1. alpha-Cu3V2O8 (P-1): r2SCAN mean Bader charge (Cu) 1.27 e, mean Bader charge (V) 2.26 e, mean Bader charge (O) -1.04 e
2. Sr3Zn2 (Immm): r2SCAN mean Bader charge (Sr) 1.12 e, mean Bader charge (Zn) -1.68 e
3. orthorhombic Ti4FeMgO10 (Amm2, no. 38): r²SCAN+U mean Bader charge (Mg) 1.77 e, mean Bader charge (Fe) 1.52 e, mean Bader charge (Ti) 2.38 e, mean Bader charge (O) -1.28 e
4. monoclinic La6Ge2BiTe3 (C2/m, no. 12): r²SCAN+rVV10 mean Bader charge (La) 1.56 e, mean Bader charge (Ge) -1.91 e, mean Bader charge (Bi) -1.56 e, mean Bader charge (Te) -1.34 e
5. Pd2CuGe (Cmcm): r2SCAN mean Bader charge (Pd) -0.30 e, mean Bader charge (Cu) 0.19 e, mean Bader charge (Ge) 0.40 e
6. monoclinic SnCrYO6 (Cc, no. 9): r²SCAN+U mean Bader charge (Y) 2.33 e, mean Bader charge (Cr) 2.22 e, mean Bader charge (Sn) 2.57 e, mean Bader charge (O) -1.19 e
7. trigonal SnCdRbBr6 (P-31c, no. 163): r²SCAN+rVV10 mean Bader charge (Rb) 0.86 e, mean Bader charge (Cd) 1.10 e, mean Bader charge (Sn) 1.46 e, mean Bader charge (Br) -0.57 e
8. α-SrGeP2O8: r2SCAN mean Bader charge (Sr) 1.72 e, mean Bader charge (Ge) 2.70 e, mean Bader charge (P) 3.89 e, mean Bader charge (O) -1.53 e
9. tetragonal RhCo4 (I4/m, no. 87): r2SCAN mean Bader charge (Co) 0.14 e, mean Bader charge (Rh) -0.56 e
10. monoclinic PdNi3Ti3As4 (Pm, no. 6): r2SCAN mean Bader charge (Ti) 1.45 e, mean Bader charge (Ni) -0.13 e, mean Bader charge (Pd) -0.60 e, mean Bader charge (As) -0.84 e
11. tetragonal Sn4IrLi (I4/mcm, no. 140): r2SCAN mean Bader charge (Li) 0.86 e, mean Bader charge (Ir) -1.43 e, mean Bader charge (Sn) 0.14 e
12. rhombohedral Ga2Mg3Se6 (R3, no. 146): r²SCAN+rVV10 mean Bader charge (Mg) 1.64 e, mean Bader charge (Ga) 1.11 e, mean Bader charge (Se) -1.19 e
13. triclinic C16H10Cu3N7S3 (P1, no. 1): r²SCAN+rVV10 mean Bader charge (Cu) 0.71 e, mean Bader charge (C) 0.30 e, mean Bader charge (N) -1.21 e, mean Bader charge (H) 0.12 e, mean Bader charge (S) 0.12 e
14. tetragonal AlGaZnS4 (I-4, no. 82): r2SCAN mean Bader charge (Zn) 0.97 e, mean Bader charge (Ga) 1.33 e, mean Bader charge (Al) 2.34 e, mean Bader charge (S) -1.16 e
15. trigonal ZnAg10Mg6 (P-31m, no. 162): r2SCAN mean Bader charge (Mg) 1.55 e, mean Bader charge (Ag) -0.88 e, mean Bader charge (Zn) -0.52 e
16. CaFe2O4-type Dy2BaO4: r2SCAN mean Bader charge (Ba) 1.51 e, mean Bader charge (Dy) 2.14 e, mean Bader charge (O) -1.45 e
17. orthorhombic PdCa2F6 (Cmce, no. 64): r2SCAN mean Bader charge (Ca) 1.70 e, mean Bader charge (Pd) 1.17 e, mean Bader charge (F) -0.76 e
18. orthorhombic NaYSe2O6 (Pna21, no. 33): r2SCAN mean Bader charge (Na) 0.90 e, mean Bader charge (Y) 2.32 e, mean Bader charge (Se) 2.05 e, mean Bader charge (O) -1.22 e
19. cubic Au2LaCa (Fm-3m, no. 225): r2SCAN mean Bader charge (Ca) 1.38 e, mean Bader charge (La) 1.51 e, mean Bader charge (Au) -1.45 e
20. triclinic InAg3Cu (P-1, no. 2): r2SCAN mean Bader charge (Cu) 0.00 e, mean Bader charge (Ag) -0.13 e, mean Bader charge (In) 0.38 e
21. monoclinic Ba2CuP2O8 (C2/m, no. 12): r2SCAN mean Bader charge (Ba) 1.68 e, mean Bader charge (Cu) 1.24 e, mean Bader charge (P) 3.85 e, mean Bader charge (O) -1.54 e
22. monoclinic K2TeSe4 (C2/m, no. 12): r²SCAN+rVV10 mean Bader charge (K) 0.81 e, mean Bader charge (Te) 0.33 e, mean Bader charge (Se) -0.49 e
23. tetragonal ReK4O5 (I4, no. 79): r2SCAN mean Bader charge (K) 0.83 e, mean Bader charge (Re) 2.66 e, mean Bader charge (O) -1.20 e
24. rhombohedral Zn3Pd2Ni2 (R-3m, no. 166): r2SCAN mean Bader charge (Ni) -0.08 e, mean Bader charge (Pd) -0.49 e, mean Bader charge (Zn) 0.38 e
25. monoclinic Y2GeCl8 (C2/m, no. 12): r²SCAN+rVV10 mean Bader charge (Y) 2.18 e, mean Bader charge (Ge) 1.19 e, mean Bader charge (Cl) -0.69 e
26. orthorhombic Rh3V (Pmmn, no. 59): r2SCAN mean Bader charge (V) 1.26 e, mean Bader charge (Rh) -0.42 e
27. Cu2InGaTe4 (I-4): r²SCAN+rVV10 mean Bader charge (Cu) 0.21 e, mean Bader charge (In) 0.79 e, mean Bader charge (Ga) 0.68 e, mean Bader charge (Te) -0.47 e
28. C12H12N2O4 (Cc): r²SCAN+rVV10 mean Bader charge (C) 0.42 e, mean Bader charge (H) 0.21 e, mean Bader charge (O) -1.22 e, mean Bader charge (N) -1.33 e
29. RbTl3Br6 (P21/c): r²SCAN+rVV10 mean Bader charge (Rb) 0.85 e, mean Bader charge (Tl) 0.85 e, mean Bader charge (Br) -0.57 e
30. Ca7Ni4Sn13 (P4/m): r2SCAN mean Bader charge (Ca) 1.36 e, mean Bader charge (Ni) -0.60 e, mean Bader charge (Sn) -0.55 e
31. Co3O5B ludwigite: r²SCAN+U mean Bader charge (Co) 1.46 e, mean Bader charge (B) 2.41 e, mean Bader charge (O) -1.36 e
32. hexagonal Au3Y (P63/mmc, no. 194): r2SCAN mean Bader charge (Y) 1.89 e, mean Bader charge (Au) -0.63 e